DFT results

## CdZn2WN4 in Pmn21
DFT (r2SCAN) results
modulus of rigidity (G): 57 GPa
elastic modulus (E): 152 GPa